Calculations on Nb replacing Ta in tetragonal TaSiC2 (space group P-4m2) (1 in 8) with HSE (remark: doubtful: it includes the strain energy of another functional's geometry) yield a substitution energy E_sub of 0.19 eV.

With GGA-PBEsol, we obtain for Ca substituting for La in La2C2N4O (space group C2/c) (1 in 8) a substitution energy E_sub of 3.07 eV.

With r²SCAN, we obtain for Sb replacing Si in trigonal Ti6Ge2Si (space group P31m) (1 in 6) a substitution energy E_sub of 1.39 eV.

Calculations on Na replacing Mo in 2H-molybdenum disulphide (space group P63/mmc) (1 in 18) with rVV10 yield a substitution energy E_sub of 4.88 eV.

Calculations on Zr replacing Sc in tetragonal Sc2AgSi2 (space group P4/mbm) (1 in 12) with GGA-PBEsol yield a substitution energy E_sub of -0.08 eV.

With HSE, we obtain for Zn replacing Al (site 1 of 2) in monoclinic ordered In0.75Al0.25As (space group Pm) (1 in 4) (remark: doubtful: it includes the strain energy of another functional's geometry) a substitution energy E_sub of 1.35 eV.

Calculations on Sn replacing Ga (site 1 of 2) in orthorhombic Ga4Al3P7 (space group Imm2) (1 in 8) with r²SCAN yield a substitution energy E_sub of 2.02 eV.

Calculations on Zr replacing La in tetragonal ordered Mg0.5Zn0.5La (space group P4/mmm) (1 in 16) with GGA-PBEsol yield a substitution energy E_sub of 0.77 eV.

With r²SCAN, we obtain for Sn replacing Al in tetragonal YGaAl2 (space group P4/mmm) (1 in 16) a substitution energy E_sub of 0.16 eV.

Calculations on Ba replacing Sr in orthorhombic SrMgH4 (space group Cmc21) (1 in 8) with HSE yield a substitution energy E_sub of -0.04 eV.

Calculations on Sn replacing Sb in double perovskite Ba2ScSbO6 (1 in 4) with r2SCAN+rVV10 (remark: doubtful: it includes the strain energy of another functional's geometry) yield a substitution energy E_sub of 1.65 eV.

Calculations on In replacing Ag (site 2 of 3) in orthorhombic Pd3Ag5 (space group Cmmm) (1 in 20) with HSE yield a substitution energy E_sub of -1.47 eV.

Calculations on P substituting for N (site 1 of 4) in Hf3N2O3 (space group Cm) (1 in 8) with GGA-PBEsol (remark: doubtful: two programs disagree under PBEsol) yield a substitution energy E_sub of 3.88 eV.

With r²SCAN, we obtain for Au substituting for Pd in Heusler ScPd2In (space group Fm-3m) (1 in 16) a substitution energy E_sub of 0.43 eV.

With MACE-MPA-0 (machine-learned potential), we obtain for Hf replacing Ti in cubic MgTiCu4 (space group F-43m) (1 in 4) a substitution energy E_sub of -0.50 eV.

Calculations on W replacing Ti in hexagonal Zr3Ti2Sb3 (space group P63/mcm) (1 in 8) with r²SCAN yield a substitution energy E_sub of 2.15 eV.

With GGA-PBEsol, we obtain for P replacing Se (site 1 of 2) in triclinic Pb3SSe2 (space group P-1) (1 in 8) (remark: doubtful) a substitution energy E_sub of 1.54 eV.

With optB88-vdW, we obtain for Sr replacing Cs in hexagonal Cs2AgAuTe2 (space group P-6m2) (1 in 8) (remark: doubtful: it includes the strain energy of another functional's geometry) a substitution energy E_sub of 0.03 eV.

With TM, we obtain for Y substituting for Ta in Ta2O5 (space group Cmmm) (1 in 8) a substitution energy E_sub of 2.81 eV.

With PET-OMat-S (machine-learned potential), we obtain for W replacing Sc in hexagonal ScNbC2 (space group P63/mmc) (1 in 8) a substitution energy E_sub of -0.53 eV.

Calculations on Pt replacing Pd in hexagonal PdCu6Zn (space group P-6m2) (1 in 6) with GGA-PBEsol yield a substitution energy E_sub of -0.18 eV.

Calculations on Co replacing Mg in calcium titanate-type magnesium aluminum oxide (1 in 6) with GGA-PBEsol yield a substitution energy E_sub of 4.88 eV.

Calculations on As substituting for P in Nb5B2P (space group Fmmm) (1 in 4) with r2SCAN+D3(BJ)-ATM+SOC (remark: doubtful: it includes the strain energy of another functional's geometry) yield a substitution energy E_sub of 0.83 eV.

Calculations on Zn replacing Fe in orthorhombic MnFe2Ga3 (space group Cmmm) (1 in 12) with SevenNet-0 (machine-learned potential) yield a substitution energy E_sub of 0.29 eV.